Compound & System & Functional & Highest occupied level of the slab (before the step, relative to vacuum) [eV] & Lowest unoccupied level of the slab (before the step, relative to vacuum) [eV] & Change in the cell's outward dipole (at the transition state, from the surface before the step) [e Å] \\
\hline
(101) face of α-cristobalite (SiO$_2$) bearing 4.9 single silanols (≡Si–OH) per square nanometre & reaction O-AlCl2* + H2O2 → O-AlCl(OOH)* + HCl (co-reactant's ligand exchange; following O-H* + AlCl3 → O-AlCl2* + HCl; the grafted Al is bonded to one O and one OH of the surface), simulation box cross-sectional area: 1.63 nm2 & r2SCAN+rVV10 & -8.35 & -1.95 & 0.32 \\